DFT results

With LDA, we obtain for CoNiSi₂ (space group Pmm2) a density of states within about 0.4 eV of the Fermi level of 0.410 states/eV per atom, a spin polarisation near the Fermi level of -15.02 % and a largest spin moment on one atom of 0.252 μB. Calculations on vanadium incorporated on the Ta sublattice (site 1 of 3) in TaSiC₂ (space group P3m1) (16.7% V substitution) with PBE yield a density of states within about 0.4 eV of the Fermi level of 0.327 states/eV per atom.